At the RPBE//rev-vdW-DF2 level, the reaction TiCpCl3* → Ti(cyclo[CCHCHCHCH])Cl3* + H* on Al-terminated Al3Ti(110) precovered with 8.6 Cl per nm² (slab area 1.4 × 10⁻¹⁴ cm² per cell) (remark: the surface itself rearranges; the layer rearranges into a higher form than its reference, and a lower one may exist; may include a further rebuilding of the surface; the layer is metastable; it binds differently on the clean surface) shows an energy of the transition state less that on the clean surface, both relative to the gas of 2.16 eV.
At the optB88-vdW//rev-vdW-DF2 level, the reaction CH3OH* → CH2OH* + H* on Ru(0001) precovered with 3.1 Me-amd per nm² (1.59 nm² cell, Me-amd: N,N'-dimethylacetamidinate) (remark: the same calculation in rev-vdW-DF2 missed its lab check on clean surfaces' barriers; it binds differently on the clean surface; the clean surface's cell may differ in width) shows an energy of the transition state less that on the clean surface, both relative to the gas of 0.55 eV.
According to RPBE//rev-vdW-DF2, decomposition of SiH<sub>3</sub>CH<sub>3</sub>* to SiH<sub>2</sub>CH<sub>3</sub>* + H* on Ni/Si-terminated NiSi(111) preloaded with 1.9 (Cp)/nm² (slab area 1.54 × 10⁻¹⁴ cm² per cell) (remark: the clean surface's cell may differ in width) has an energy of the transition state less that on the clean surface, both relative to the gas of -0.04 eV.
According to rev-vdW-DF2, the conversion of adsorbed Ir(acac)3 into adsorbed Ir(acac)2 plus adsorbed acac on Ir(211) covered beforehand with 5.5 CH<sub>3</sub> per nm² (1.82 nm² cell, acac: acetylacetonate) (remark: this method missed its lab check on clean surfaces' barriers; the clean surface's value is doubtful) has an energy of the transition state less that on the clean surface, both relative to the gas of 3.39 eV.